Simulation summary

With rev-vdW-DF2, we obtain for Ta((CH3)3CN)(N(CH3)2)2(NH3) adsorbed on N-terminated ε-TaN(10-11) a longest C-N bond length within the adsorbate of 1.49 Å.
Calculations on Co(iPr-amd) adsorbed on Al/Co-terminated CoAl(110) (iPr-amd: N,N'-diisopropylacetamidinate) with rev-vdW-DF2 (remark: the program warned about an electronic state) yield a longest C-N bond length within the adsorbate of 1.51 Å and a Co-N bond length within the adsorbate of 1.97 Å.
With rev-vdW-DF2, we obtain for Ni(dmap) adsorbed on Ni(111) (dmap: 1-dimethylamino-2-propoxide) a longest C-N bond length within the adsorbate of 1.49 Å.
With rev-vdW-DF2, we obtain for Co(CH3CH(CH3)NC(CH3)NC(CH3)CH3) adsorbed on Co/Si-terminated CoSi(100) a longest C-N bond length within the adsorbate of 1.50 Å.
With rev-vdW-DF2, we obtain for CH3CH(CH2)NC(CH3)O adsorbed on the Co (0001) facet a longest C-N bond length within the adsorbate of 1.49 Å and a C-O bond length within the adsorbate of 1.27 Å.
With rev-vdW-DF2, we obtain for Al(Me-amd)(CH3)2 on the Al/Sc-terminated Al3Sc(111) surface (Me-amd: N,N'-dimethylacetamidinate) a longest C-N bond length within the adsorbate of 1.48 Å and a C-C bond length within the adsorbate of 1.50 Å.
With rev-vdW-DF2, we obtain for Ta(CH3NCH2)(N(CH3)2)4 adsorbed on Si-terminated TaSi2(10-12) a longest C-N bond length within the adsorbate of 1.49 Å.